According to HSE06 ΔSCF on r2SCAN geometries, an In atom (with a share of the trapped electrons; neighbours O at 2.15, 2.20, 2.20 and 2.24 Å; nearest metal Zn at 2.83 Å; 1.75 Å from the defect) at an O vacancy (charge 0; the missing O was bonded to 1 In and 2 Zn; nearest metals Zn at 1.4 Å, In at 1.7 Å, Zn at 1.8 Å, In at 3.2 Å and Zn at 3.5 Å) in a-InGaZnO4 (cooling rate 270 K/ps) (remark: not checked against measurements; a learned potential made the glass; the structure isn't a minimum in HSE06) has a XPS chemical shift ΔE_b of the In 3d level relative to its mean in the defect-free film of 0.10 eV.